1. ZrSnS$_{2}$Se$_{2}$, nanosheet, under -0.5% of biaxial strain in its plane: LDA (remark: doubtful) work function 6.22 eV
2. Nb$_{2}$NiSi$_{2}$ (#12): LDA theoretical band gap 0.00 eV
3. Sc$_{2}$NiAg(110) (#123), 9.0 Å film: PBEsol surface energy 1.30 J/m²
4. Cs$_{2}$ScCl$_{5}$ (#123), S$_{Cl}$ (6-fold site), 1 in 20: PBEsol substitution energy 2.92 eV
5. La$_{2}$AuCu(110) (#31), 7.9 Å film: r2SCAN density of states within about 0.2 eV of the Fermi level 0.910 states/eV per atom
6. MgSn3Zn2O6 (Cm), neutral Cu interstitial, 24-atom cell: HSE06+D3(BJ) (remark: doubtful: a label or description may not fit the structure that was computed) theoretical widest gap near the Fermi level 1.567 eV, theoretical gap between filled and empty levels 0.000 eV
7. MgAl$_{2}$S$_{2}$Se$_{2}$ (#1): PBEsol mean electron mass 0.33 electron masses
8. ilmenite-type ZnSnO$_{3}$, Ta$_{Sn}$, 7.14% Ta: r2SCAN lattice constant a 5.310 Å, lattice constant c 14.09 Å, mean distance from the doped site to its 6 nearest neighbours 2.007 Å, change in volume per atom 0.575 %
9. In$_{2}$GaAlTe$_{4}$(100) (#5), 17.6 Å film: HISS (remark: doubtful: it includes the strain energy of another functional's geometry) surface energy 0.23 J/m²
10. BaRhGe$_{3}$(100) (#107), 11.3 Å film: WC (remark: doubtful: it includes the strain energy of another functional's geometry) surface energy 0.91 J/m²
11. FeTaTe$_{3}$ (#11), nanosheet, 2 layers: LDA (remark: doubtful) spin polarisation near the Fermi level 16.72 %
12. CrOF3 (P41), V substituting for Cr, 1 in 8: r2SCAN net spin moment of the cell 7 μB, largest spin moment on one atom 0.928 μB
13. SrCuInSe3 (P21/m), (010) surface, 8.1 Å film: PBEsol+D3(BJ) electron affinity 3.81 eV
14. Rh$_{3}$Co$_{7}$ (#38): SevenNet-l3i5 (machine-learned potential) shear modulus (Hill average) 69.78 GPa, Young's modulus (Hill average) 186.1 GPa, Poisson's ratio (Hill average) 0.334, longitudinal speed of sound in a polycrystal 5.275 km/s, transverse speed of sound in a polycrystal 2.636 km/s, elastic Debye temperature 385.4 K
15. TaRuCu$_{2}$(100) (#139), 9.1 Å film: HSE06 work function 4.42 eV
16. Hf4MoGe3 (I4/mcm), (101) surface, 7.0 Å film: PBEsol work function 3.76 eV